Calculated properties

Calculations on ordered Zn0.75Cd0.25Te [P-43m, cubic] with DFT (PBEsol) yield a polycrystalline shear modulus in the Voigt-Reuss-Hill approximation of 20.65 GPa, an E_VRH of 54.23 GPa, a max. Γ phonon freq. (computed cell) of 179.6 cm^-1, an alloy formation enthalpy from the F-43m parent compounds CdTe and ZnTe of 9.828 meV/atom, an isotropic Poisson ratio (VRH) of 0.313 and a longitudinal wave velocity of the polycrystalline aggregate of 3.630 km/s.